SnAu$_{11}$Sr [C2/m, No. 12] | r²SCAN | distance between the nearest gold and tin atoms: 2.73 Å | NN Au–Au separation: 2.76 Å | distance between the nearest strontium and gold atoms: 3.42 Å
MgTi4Rh5 [P4/mmm] | r²SCAN | density of states at the Fermi level: 0.86 per eV per atom
NaRbGeF$_6$ [P312, No. 149] | r²SCAN | average QTAIM charge of Rb: 0.94 e | average QTAIM charge of Na: 0.91 e | average QTAIM charge of Ge: 2.79 e | average QTAIM charge of F: -0.77 e
La$_6$Sb$_3$AsS$_2$ [C2/m, No. 12] | r²SCAN+rVV10 | centroid of the occupied Sb 5p PDOS (E$_F$ = 0): -2.19 eV | n(As 4s) per atom summed over filled states: 1.5 | centroid of the occupied As 4s PDOS (E$_F$ = 0): -10.47 eV | n(As 4p) per atom summed over filled states: 3.8 | centroid of the occupied As 4p PDOS (E$_F$ = 0): -2.51 eV | n(S 3p) per atom summed over filled states: 4.6